Calculated properties

Formula; Symmetry; Functional; Result
Ba4HfO6; R-3c; r²SCAN; calculated VBM–CBM gap 3.52 eV
LiSrP; P6_3/mmc; r²SCAN; "ρ 3.13 g/cm³; formation energy with respect to competing phases -68 meV atom⁻¹; E_coh 3.41 eV per atom"